compound & system & theory & remark & result \\
\hline
N on O's site near the interface of amorphous SiO2 on amorphous InGaZnO4 (model 2) & 1.5 Å into the amorphous InGaZnO4 from interface 1 & HISS & one site in one model; an unsure charge correction; the same calculation in HSE06 missed its lab check & Fermi level above the amorphous InGaZnO$_4$ VBM at which charge states +3 and +1 have equal formation energy 1.54 eV \\
an O vacancy with 2 N in place of 2 O beside it near the interface of amorphous Al2O3 on amorphous InGaZnO4 & 1.2 Å into the amorphous Al2O3 from interface 1 & r2SCAN & one site in one model; the glass itself may hold the carrier; the defect moves or rebonds away from this site; includes a wider rearrangement of the stack; the same calculation in HSE06 missed its lab check & Fermi level above the amorphous InGaZnO$_4$ VBM at which charge states +3 and 0 have equal formation energy 0.70 eV \\
Si on Hf's site near the interface of amorphous HfO2 on amorphous InGaZnO4 & 2.5 Å into the amorphous HfO2 from interface 2, at a site bonded to 6 O & HSE06 & one site in one model; a metastable level; the glass itself may hold the carrier; includes a wider rearrangement of the stack; this method missed its lab check & Fermi level above the amorphous InGaZnO$_4$ VBM at which charge states +2 and +1 have equal formation energy 2.01 eV; (+2/+1) charge transition level below the CBM of amorphous InGaZnO$_4$ 0.62 eV; Fermi level above the amorphous HfO$_2$ VBM at which charge states +2 and +1 have equal formation energy 1.54 eV; (+2/+1) charge transition level below the CBM of amorphous HfO$_2$ 4.01 eV; Fermi level above the amorphous InGaZnO$_4$ VBM at which charge states +1 and 0 have equal formation energy 0.89 eV; (+1/0) charge transition level below the CBM of amorphous InGaZnO$_4$ 1.73 eV \\